Simulation summary

transition state of the gas-phase protolysis SiH2(N(CH3)2)(OH) + H2O → SiH(N(CH3)2)(OH)2 + H2, singlet reaction channel
functional: ωB97X-D3(BJ)
H-H distance (forming bond): 1.13 Å
H-H Mayer bond order (forming bond): 0.37

abstraction reaction H + V(N(CH3)2)4 → V(CH3NCH2)(N(CH3)2)3 + H2 (gas phase)
functional: ωB97X-D3(BJ)
H-H distance (new bond in the second product): 0.76 Å
H-H Mayer bond order (new bond in the second product): 1.00

the reactant complex of the gas-phase protolysis TaH3Cp2 + HBr → TaH2Cp2Br + H2, singlet
functional: ωB97X-D3(BJ)
H-H distance (bond that the reaction forms): 1.44 Å
H-H Mayer bond order (bond that the reaction forms): 0.11